Computed values

We ran DFT (PBEsol) on trigonal InGa₄BSb₆ (P3m1, no. 156) and found that its lowest optical phonon at the zone centre (negative if imaginary) is 26.14 cm⁻¹.

We ran hybrid DFT (HSE06) on GaScGe2O7 (C2) and found that its calculated smallest direct gap is 5.366 eV.